gaseous AlI, name: aluminium monoiodide | ωB97X-D3(BJ) | Hirshfeld atomic charge of Al 0.22 e | Hirshfeld atomic charge of I -0.22 e
amorphous HfO$_2$ with 6.7 OH per 100 Å² of surface, reaction O-[C6H15Si]* + HfCp(NMe2)3 → O-Hf(C5H5)(NMe2)2* + [C6H15Si]NMe2 (HfCp(NMe2)3 = (cyclopentadienyl)tris(dimethylamido)hafnium) at a full inhibitor layer of butyl(dimethylamino)dimethylsilane (bound by SiMe2(nBu)(NMe2) + H* → SiC6H15* + C2H7N; 2.5 per nm²), less one molecule per cell,, 1.19 nm² cell, gas at 10 Pa | transition-state theory on ωB97M-V//r²SCAN+rVV10 (remark: not checked against measurements; from a constrained structure, not a true saddle; one patch of a glass that a learned potential made; the final products' energy is unknown; with estimated vibrations) | base-10 logarithm of the per-site net rate in s⁻¹ at 150 °C, assuming no competing reactions -36.4 | base-10 logarithm of the per-site net rate in s⁻¹ at 250 °C, assuming no competing reactions -30.6 | base-10 logarithm of the per-site net rate in s⁻¹ at 350 °C, assuming no competing reactions -26.6
SiF$_2$I_ads → SiFI_ads + F_ads step on the Ru/Si-terminated surface of CsCl-type RuSi(110) | RPBE//rev-vdW-DF2 | activation energy from the adsorbed reactant 1.25 eV
clean Ru(0001) surface, band of the Si-C stretch of CH3 bonded to Si (mixed with the rock of CH3 bonded to Ru and Si; one mode per cell) at the reacting site before the step Cl* + SiMe3* → SiMe3Cl (earlier: SiMe3Cl dissociates at its bond to Cl), 1.0 nm² cell | rev-vdW-DF2 (remark: not checked against measurements) | absolute IR intensity A per cell (E-field perpendicular to the surface) 1.7 km/mol